Calculated properties

Within r2SCAN, Pb substituting for Au at the Σ7 (321)[-111] symmetric tilt grain boundary in fcc Au (one Pb atom per 0.32 nm² of boundary, pulled along its normal at 0 K with the lateral lattice held, 44-site bicrystal 5.1 Å across at its narrowest with boundaries 12 Å apart) (remark: a rearranged structure's, as its atoms slid first) is found to have a mean lateral stress (at the highest normal stress, tension positive) of 6.2 GPa and a shear stress on the boundary plane (at the highest normal stress) of 0.0 GPa.